DFT results

Compound & Symmetry & Case & Functional & Result & experimental value \\
\hline
Ag$_2$AuZn$_3$ & No. 166 & - & PBEsol & lowest ω$_{opt}$(Γ) (< 0 if imaginary) -37.47 cm⁻¹ & - \\
Sc$_2$MnOs$_2$Sn & No. 164 & - & PBEsol & lowest ω$_{opt}$(Γ) (< 0 if imaginary) 86.84 cm⁻¹ & - \\
delafossite PdCoO2 & R-3m & - & PET-OMat-S (machine-learned potential) & lowest ω$_{opt}$(Γ) (< 0 if imaginary) 156.6 cm⁻¹ & - \\
Zn$_3$BN$_3$ & No. 123 & - & MACE-MPA-0 (machine-learned potential) & lowest ω$_{opt}$(Γ) (< 0 if imaginary) 53.35 cm⁻¹ & - \\
NaCdPO$_4$ & No. 82 & - & PBEsol & lowest ω$_{opt}$(Γ) (< 0 if imaginary) 102.3 cm⁻¹; direction-averaged optical dielectric constant 2.603; n$_∞$ (orientational average) 1.613; n$_e$ − n$_o$ 0.005 & - \\
ordered Cd$_{0.5}$Hg$_{0.5}$S & No. 156 & - & PBEsol & lowest ω$_{opt}$(Γ) (< 0 if imaginary) 32.76 cm⁻¹ & - \\
HfScCoNi & No. 38 & - & PBEsol & lowest ω$_{opt}$(Γ) (< 0 if imaginary) 126.6 cm⁻¹ & - \\
Mg$_2$CdSc$_6$In$_3$ & No. 12 & - & PBEsol & lowest ω$_{opt}$(Γ) (< 0 if imaginary) 56.76 cm⁻¹ & - \\
paraelectric BaAl$_2$O$_4$ & - & - & PBEsol & lowest ω$_{opt}$(Γ) (< 0 if imaginary) 39.69 cm⁻¹ & - \\
Ti2Pd2GeSi & R3m & -1.2% biaxial strain in the (0001) plane & r2SCAN & lowest ω$_{opt}$(Γ) (< 0 if imaginary) 67.98 cm⁻¹; direction-averaged optical dielectric constant 19.39; n$_∞$ (orientational average) 4.403 & - \\
Ti$_2$Mg & No. 63 & - & PET-MAD-S 1.6 (machine-learned potential) & lowest ω$_{opt}$(Γ) (< 0 if imaginary) 84.45 cm⁻¹ & - \\
full-Heusler MnCo$_2$Ge & - & uniaxially strained by +1.6% along [111] & MACE-MPA-0 (machine-learned potential) & lowest ω$_{opt}$(Γ) (< 0 if imaginary) 194.2 cm⁻¹ & - \\
YInCu2Te4 & P2/m & - & PBEsol & lowest ω$_{opt}$(Γ) (< 0 if imaginary) 26.26 cm⁻¹ & - \\
ScTa$_5$ & No. 189 & - & PBEsol & lowest ω$_{opt}$(Γ) (< 0 if imaginary) -51.17 cm⁻¹ & - \\
InGa3Sb3As & Pmm2 & - & SOGGA & lowest ω$_{opt}$(Γ) (< 0 if imaginary) 36.05 cm⁻¹ & - \\
Mo2S2SeTe & Cm & +1% biaxial strain in the (100) plane & PET-OMAD-S+D3(BJ) (machine-learned potential) & lowest ω$_{opt}$(Γ) (< 0 if imaginary) 115.8 cm⁻¹ & - \\
Cr4C5 & I4/m & - & HSE06 & lowest ω$_{opt}$(Γ) (< 0 if imaginary) -186.3 cm⁻¹ & - \\
ordered Sc$_{0.5}$Al$_{0.5}$N & No. 129 & at 4.5 gigapascals & PBEsol & lowest ω$_{opt}$(Γ) (< 0 if imaginary) 191.9 cm⁻¹ & - \\
BaCuSbSe$_3$ & No. 11 & - & r2SCAN & lowest ω$_{opt}$(Γ) (< 0 if imaginary) 29.46 cm⁻¹ & - \\
ordered CuAl$_{0.5}$Ga$_{1.5}$O$_4$ & No. 166 & - & PBEsol & lowest ω$_{opt}$(Γ) (< 0 if imaginary) 126.5 cm⁻¹ & - \\
full-Heusler NbFe$_2$Al & - & under biaxial strain of +1% in the (110) plane & r2SCAN & lowest ω$_{opt}$(Γ) (< 0 if imaginary) 237.7 cm⁻¹ & - \\
Ta4TiW5 & P4/mmm & - & PBEsol & lowest ω$_{opt}$(Γ) (< 0 if imaginary) 39.53 cm⁻¹ & - \\
KSbTe$_2$ & No. 99 & - & PET-OMat-S (machine-learned potential) & lowest ω$_{opt}$(Γ) (< 0 if imaginary) -93.53 cm⁻¹ & - \\
Pd$_5$Sn & No. 12 & - & r2SCAN & lowest ω$_{opt}$(Γ) (< 0 if imaginary) 78.99 cm⁻¹ & - \\
Sc$_4$Ga$_2$N & No. 139 & - & HSE06 & lowest ω$_{opt}$(Γ) (< 0 if imaginary) 119.5 cm⁻¹ & - \\
Ba2Rh & Fm-3m & on the lattice of Sr2Rh & r2SCAN & lowest ω$_{opt}$(Γ) (< 0 if imaginary) 84.73 cm⁻¹ & - \\
ordered ZnS$_{0.25}$Se$_{0.75}$ & No. 156 & at 4.5 gigapascals & PBEsol & lowest ω$_{opt}$(Γ) (< 0 if imaginary) 39.87 cm⁻¹ & - \\
ordered Ga$_{0.5}$Al$_{0.5}$As$_{0.5}$Sb$_{0.5}$ & No. 25 & under biaxial strain of -1% in the (001) plane & PBEsol & lowest ω$_{opt}$(Γ) (< 0 if imaginary) 61.58 cm⁻¹; Tr(κ$_L$)/3 at room temperature 29.81 W/mK; average lattice thermal conductivity of the isotopically pure crystal at room temperature 30.28 W/mK & - \\
Te & No. 152 & uniaxially strained by +0.5% along [0001] & HSE06 & lowest ω$_{opt}$(Γ) (< 0 if imaginary) 83.06 cm⁻¹ & - \\
Sr$_2$LuSbO$_6$ & No. 12 & - & PBEsol & lowest ω$_{opt}$(Γ) (< 0 if imaginary) 71.42 cm⁻¹; direction-averaged optical dielectric constant 4.144; n$_∞$ (orientational average) 2.036 & - \\
LiCuSc$_2$Se$_4$ & No. 121 & - & r2SCAN & lowest ω$_{opt}$(Γ) (< 0 if imaginary) 60.26 cm⁻¹ & - \\
BeO & P42/mnm & +1.5% uniaxial strain along [100] & r2SCAN & lowest ω$_{opt}$(Γ) (< 0 if imaginary) 192.4 cm⁻¹; direction-averaged optical dielectric constant 2.879; n$_∞$ (orientational average) 1.697 & unstrained BeO (P63mc): electronic permittivity 2.9 (from n squared), refractive index 1.71 (average index) \\